Computed values

formula	symmetry	theory	unscreened Drude ħω_p [eV]	lowest of the three principal unscreened plasma energies [eV]	lowest bulk plasmon energy [eV]	percentage of solar radiation absorbed by an opaque slab [%]	T_lum (film thickness 10 nm) [%]	energy width ΔE of the hyperbolic window [eV]
Pd2La2Si3	Cmcm, no. 63	r²SCAN	2.27	1.80	14.25	48	25	0.00